crystal & space group & case & theory & remark & excess energy per unit surface area vs. the bulk and free H$_2$ molecules [J/m^2] \\
\hline
4H-germanium(0001) slab & P6$_3$/mmc, No. 194 & 13.3 Å thick hydrogen-passivated film & LAK & doubtful: it includes the strain energy of another functional's geometry & 0.213 \\
SiGe(1 0 0) slab & Imm2, No. 44 & 3.9 Å thick hydrogen-passivated film & GGA-PBEsol & - & 0.251 \\
2H-SiC & P63mc & (10-10) surface, 5.3 Å film, hydrogen-capped & MACE-MPA-0+D3(BJ) (machine-learned potential) & - & -0.117 \\
tin germanide SnGe$_3$ & R3m, No. 160 & (11$\bar{2}$0) face, 8.5 Å thick hydrogen-passivated film & r2SCAN+D3(BJ)-ATM & doubtful: it includes the strain energy of another functional's geometry & 0.385 \\